First-principles data

crystal & symmetry & system & method & energy relative to the R3 order [meV/atom] \\
\hline
ordered Ga0.5Al1.5O3 & R-3, #148 & R-3-ordered, unlike-pair fraction 50% & DFT-PBEsol & 3.244 \\